MnAu$_{3}$ (space group I4/mmm, #139); LDA; near-Fermi-level density of states (DOS, window half-width ≈ 0.2 eV) 0.417 states/eV per atom; average v$_{F}$ 6.678 10⁵ m/s; spin polarization near the Fermi level -30.33 %; maximum spin magnetic moment on a single atom 4.052 μB
Hf$_{3}$Nb$_{2}$C$_{3}$N$_{2}$, film with its surfaces parallel to the (110) planes, thickness ≈ 9 Å, indices referred to the ordered cell, Ge substituted for the outermost C; HSE; near-Fermi-level density of states (DOS, window half-width ≈ 0.2 eV) 0.317 states/eV per atom
V$_{3}$Al (space group Cmmm, #65); WC; near-Fermi-level density of states (DOS, window half-width ≈ 0.2 eV) 1.262 states/eV per atom; average v$_{F}$ 2.662 10⁵ m/s
TiCo$_{8}$(100) surface (space group I4/mmm, #139), 11.2 Å thick film; r²SCAN (remark: doubtful); near-Fermi-level density of states (DOS, window half-width ≈ 0.2 eV) 0.822 states/eV per atom; spin polarization near the Fermi level -70.37 %; maximum spin magnetic moment on a single atom 2.004 μB
W$_{2}$Ga$_{2}$Al$_{7}$(010) surface (space group C2/m, #12), 12.2 Å thick film; optB86b-vdW; near-Fermi-level density of states (DOS, window half-width ≈ 0.2 eV) 0.524 states/eV per atom
CuAl$_{5}$, film with its surfaces parallel to the (110) planes, approx. thickness: 9 Å, orientation: {111} (parent cubic basis); r²SCAN (remark: doubtful); near-Fermi-level density of states (DOS, window half-width ≈ 0.2 eV) 0.436 states/eV per atom
BaGa$_{3}$(10$\bar{1}$1) surface (space group P6$_{3}$/mmc, #194), 10.9 Å thick film; r2SCAN+D3(BJ); near-Fermi-level density of states (DOS, window half-width ≈ 0.2 eV) 0.435 states/eV per atom
CoAg$_{3}$Cu$_{2}$ (space group C2/m, #12); HSE12; near-Fermi-level density of states (DOS, window half-width ≈ 0.2 eV) 0.217 states/eV per atom; spin polarization near the Fermi level -5.02 %; maximum spin magnetic moment on a single atom 1.988 μB
V5Sn (space group Cmmm), (100) surface, 6.5 Å film; HSE; near-Fermi-level density of states (DOS, window half-width ≈ 0.2 eV) 0.795 states/eV per atom
TiTaNi$_{2}$Si$_{2}$ (space group Amm2, #38); HSE; near-Fermi-level density of states (DOS, window half-width ≈ 0.2 eV) 0.408 states/eV per atom
CaPt2GaSi (space group P4/nmm), (100) surface, 4.1 Å film; r²SCAN (remark: doubtful); near-Fermi-level density of states (DOS, window half-width ≈ 0.2 eV) 0.496 states/eV per atom
TiHfCN(110) surface (space group P4/mmm, #123), 4.4 Å thick film; optB88-vdW; near-Fermi-level density of states (DOS, window half-width ≈ 0.2 eV) 0.350 states/eV per atom